First-principles data

r²SCAN gives an O atom (bonded to 2 In, 1 Ga and 1 Zn; 3.36 Å from the defect) at interstitial H (charge -1; as a hydroxyl; nearest metals Zn at 2.3 Å, Ga at 2.5 Å, Zn at 2.8 Å, Ga at 2.9 Å and Ga at 3.2 Å) in amorphous InGaZnO4 (remark: such values missed their lab check; a learned potential made the glass; it may ionize in a larger cell; metals trap two of the electrons, and in HSE06 such forms are almost never as stable as charge +1; includes a lasting rearrangement of the glass) an electric quadrupole coupling constant C_Q of the O-17 nucleus of 1.01 MHz and an EFG tensor asymmetry of 0.60.